DFT results

Formula, Space group, System, Theory, Remark, Result
chalcopyrite AlCuSe2, I-42d, (102) facet, r²SCAN, -, surface energy per unit area 0.53 J/m2
Al2CuAgSe4, I-42m, -, HSE06, -, calculated energy band gap 1.76 eV
(C2H6)(CH4)(HCl)2(PBrF2), P-1, (301) facet, r²SCAN+rVV10, perhaps lowered by a distortion, surface energy per unit area 0.07 J/m2
GaK3O3, P6_3/m, -, HSE06, -, ω_max(Γ) in HSE06 without LO-TO splitting 681 cm^-1; HSE06 integrated intensity of the strongest infrared band 883 km/mol per formula unit; summed intensity of all IR-active modes per unit volume with the HSE06 hybrid functional 14.84 km/mol per Å³; relative contribution of the most intense peak to the total infrared intensity at the HSE06 level 41 %; wavenumber of the most intense infrared band calculated with HSE06 678 cm^-1